{"formula": "amorphous InGaZnO4 (cooled at 270 K/ps)", "case": "O atom (of a hydroxyl; neighbours In at 2.10 Å (which has 6 O), In at 2.13 Å (5 O); H at 0.977 Å; 0.98 Å from the defect) at an O vacancy holding two H (charge +2; as one H on metal and a hydroxyl; the missing O was bonded to 3 Zn; nearest metals Zn at 1.8 Å, Zn at 2.2 Å, Zn at 2.5 Å, Zn at 3.2 Å and In at 3.7 Å)", "xc": "DFT-r2SCAN", "remark": "such values missed their lab check; a learned potential made the glass; the sign means little, as η is near 1", "quadrupole coupling C_Q of ¹⁷O [MHz]": 6.11, "field-gradient asymmetry η": 0.91}
{"formula": "Ga2O3 with an amorphous structure", "case": "O atom (bonded to 3 Ga at 1.81 to 1.91 Å), defect-free, quenched sample 1", "xc": "DFT-r2SCAN", "remark": "such values missed their lab check; a learned potential made the glass", "quadrupole coupling C_Q of ¹⁷O [MHz]": 5.69, "field-gradient asymmetry η": 0.58}